Simulation summary

ZnSiO3 (Cm, #8), uniaxial ε_[001] = +2%, ε_⊥ = 0 / rigid-ion Morse (force field) / energy relative to the unstrained cell: 2.797 meV/atom / uniaxial stress, positive in tension: 4.299 GPa
C, sheet, in-plane uniaxial ε = +0.5%, ⊥ shortest lattice translation / DFT-PBE (remark: doubtful: the k-mesh, or the interpolation on it, may be too coarse) / energy relative to the unstrained cell: 0.129 meV/atom / uniaxial stress, positive in tension: 1.227 N/m
B5N2P3 (Imm2), +3% biaxial strain in the (010) plane, other dimensions held / DFT-PBEsol / energy relative to the unstrained cell: 26.51 meV/atom / mean in-plane stress, positive in tension: 14.79 GPa
ordered Sc0.75In0.25N (Pmmm, #47), [100]–[010] shear strain: +1.5% / DFT-PBE / energy relative to the unstrained cell: 1.234 meV/atom / shear stress: 2.217 GPa
BiSbSeTe2, sheet, uniaxially strained by +3% along a shortest lattice vector / PET-OMat-S (machine-learned potential) / energy relative to the unstrained cell: 4.338 meV/atom / uniaxial stress, positive in tension: 1.396 N/m
Ti2SrBaO6 (P4/mmm, #123), uniaxially strained by -0.5% along [001] / rigid-ion Morse (force field) / energy relative to the unstrained cell: 0.153 meV/atom / uniaxial stress, positive in tension: -0.771 GPa
MoTiGe2 (P-6m2, #187), ε_biax = +2.4% in the (0001) plane / SevenNet-l3i5 (machine-learned potential) / energy relative to the unstrained cell: 7.033 meV/atom / mean in-plane stress, positive in tension: 2.621 GPa
SnGe2N4 (Imma, #74), ε_biax = -2% in the (001) plane / r²SCAN+rVV10 / energy relative to the unstrained cell: 11.17 meV/atom / mean in-plane stress, positive in tension: -8.490 GPa
SnGeSi (Imm2), +3% uniaxial strain along [100], other dimensions held / DFT-PBE / energy relative to the unstrained cell: 6.728 meV/atom / uniaxial stress, positive in tension: 2.725 GPa
Cu4RbS3 (P4/mmm, #123), [110]–[001] shear strain: +3.6% / PET-OMat-S (machine-learned potential) / energy relative to the unstrained cell: 1.452 meV/atom / shear stress: 0.699 GPa
Zr4ZnGeC2 (P-6m2), -1.2% uniaxial strain along [11-20] / SevenNet-0 (machine-learned potential) / energy relative to the unstrained cell: 0.874 meV/atom / uniaxial stress, positive in tension: -1.361 GPa
PbCaF4 (R-3m, #166), ε_biax = -2% in the (0001) plane / DFT-PBEsol / energy relative to the unstrained cell: 4.774 meV/atom / mean in-plane stress, positive in tension: -2.227 GPa
Zn5Mg2O7 (Cm, #8), ε_biax = -2.4% in the (001) plane / rigid-ion Morse (force field) / energy relative to the unstrained cell: 8.925 meV/atom / mean in-plane stress, positive in tension: -4.922 GPa
orthorhombic TiCaO3 (Pnma, #62), uniaxially strained by +0.5% along [001] / rigid-ion Morse (force field) / energy relative to the unstrained cell: 0.217 meV/atom / uniaxial stress, positive in tension: 1.259 GPa
ordered Sn0.25Si0.75 (Pmma, #51), uniaxial ε_[010] = +4.5%, ε_⊥ = 0 / DFT-PBE (remark: doubtful) / energy relative to the unstrained cell: 16.09 meV/atom
ordered In0.5Ga1.5O3 (Cm, #8), uniaxially strained by +2.25% along [010] / DFT-PBE / energy relative to the unstrained cell: 3.847 meV/atom / uniaxial stress, positive in tension: 4.744 GPa
ordered Mg0.5Zn0.5O (R-3m, #166), ε_biax = +0.75% in the (0001) plane / rigid-ion Morse (force field) / energy relative to the unstrained cell: 1.180 meV/atom / mean in-plane stress, positive in tension: 2.682 GPa
GaScMgO4 (R3m, #160), uniaxially strained by +3% along [0001] / DFT-PBE / energy relative to the unstrained cell: 5.184 meV/atom / uniaxial stress, positive in tension: 4.930 GPa
SiO2 (P6_222, #180), uniaxially strained by +0.5% along [0001] / non-SCC DFTB (tight binding) / energy relative to the unstrained cell: 0.099 meV/atom / uniaxial stress, positive in tension: 0.491 GPa
InS, sheet, +0.8% uniaxial strain in its plane, at right angles to a shortest lattice vector / PET-MAD-S 1.6 (machine-learned potential) / energy relative to the unstrained cell: 0.381 meV/atom / uniaxial stress, positive in tension: 0.458 N/m
Co3IrRu3 (P3m1, #156), uniaxially strained by -3% along [0001] / DFT-PBE (remark: doubtful) / energy relative to the unstrained cell: 14.80 meV/atom
NaCl-type LaP, [110]–[001] shear strain: +3.6% / PBE+D3 / energy relative to the unstrained cell: 3.431 meV/atom / shear stress: 1.117 GPa
SnSi5 (P3m1, #156), [0001]–[11-20] shear strain: +1.2% / rSCAN / energy relative to the unstrained cell: 0.514 meV/atom / shear stress: 0.616 GPa
hexagonal-diamond Ge, ε_biax = -2% in the (0001) plane / Tersoff (force field) / energy relative to the unstrained cell: 10.83 meV/atom / mean in-plane stress, positive in tension: -3.950 GPa